TaZrC2 (space group P4/mmm, #123) / DFT (r2SCAN) / shortest Ta–C distance: 2.28 Å / shortest Zr–C distance: 2.28 Å
ZnNb3Ta4 (space group P4/mmm, #123) / DFT (r2SCAN) / shortest Ta–Zn distance: 2.78 Å / shortest Ta–Nb distance: 2.83 Å
GdFrO2 (space group P6_3/mmc, #194) / DFT (r2SCAN) / shortest Gd–O distance: 2.38 Å / shortest Fr–O distance: 3.15 Å
PuAgRbCl6 (space group P-31c, #163) / r2SCAN+rVV10 / shortest Pu–Cl distance: 2.61 Å / shortest Ag–Cl distance: 2.73 Å / shortest Rb–Cl distance: 3.23 Å
ZrTiSn (space group Pnma) / DFT (r2SCAN) / shortest Ti–Sn distance: 2.80 Å / shortest Zr–Sn distance: 2.95 Å
Pt4NiCa2Sb3 (space group P-4m2, #115) / DFT (r2SCAN) / shortest Pt–Sb distance: 2.56 Å / shortest Ni–Pt distance: 2.58 Å / shortest Ca–Sb distance: 3.41 Å
GaBiCl4 (space group C2/c, #15) / r2SCAN+rVV10 / shortest Bi–Cl distance: 2.64 Å / shortest Ga–Cl distance: 2.88 Å
VCr2Rh5 (space group I4/mmm) / DFT (r2SCAN) / shortest Cr–Rh distance: 2.67 Å / minimum Rh–Rh interatomic distance: 2.67 Å / shortest V–Rh distance: 2.67 Å